According to PBEsol, the (100) orthorhombic Fe2ThCSi surface (space group Cmcm, orthorhombic) (5.8 Å film) has a DOS within ~0.2 eV of EF of 1.044 states/eV per atom, a spin polarisation near the Fermi level of -29.92 % and a maximum site-projected spin moment of 0.832 μB.
According to HSE06@PBE, the (100) surface of Ga2AlSb3 (space group I-4m2) (8.8 Å film) has a computed band gap of 1.21 eV.
According to LDA, a substitutional tin impurity at the gallium site in cubic GaIn3Br3 (space group Pm-3m, cubic) (1 in 4) (remark: doubtful) has a DOS within ~0.4 eV of EF of 0.261 states/eV per atom.
At the HSE06@PBE level, the (10-10) alpha-quartz silica surface (space group P3_121, trigonal) (7.2 Å film) shows an IP of 8.82 eV. In experiments on SiO2 (amorphous), the ionisation energy is 9.4 eV.
At the PBEsol level, a substitutional antimony impurity at the molybdenum site in hexagonal MoTaS2Te2 (space group P-6m2, hexagonal) (1 in 4) (remark: doubtful) shows a DOS within ~0.4 eV of EF of 0.571 states/eV per atom.
At the PBE+D3(BJ) level, the (010) surface of LiMg2Sn (space group Cm) (9.7 Å film) shows a DOS within ~0.2 eV of EF of 0.359 states/eV per atom.
According to HSE06, trigonal magnesium orthosilicate (Mg2SiO4) (space group P-3m1, trigonal) has a computed largest Eg near the Fermi energy of 6.576 eV and a computed occupied-unoccupied gap of 6.576 eV. Experimentally, Mg2SiO4 (forsterite, Pnma) has an optical gap of 7.5 eV (single crystal, onset of absorption, possibly excitonic, band gap may be higher, optical transmission).
According to PBE, a neutral zinc vacancy defect in spinel zinc indate (28-atom cell) has a computed largest Eg near the Fermi energy of 1.201 eV and a computed occupied-unoccupied gap of 0.000 eV.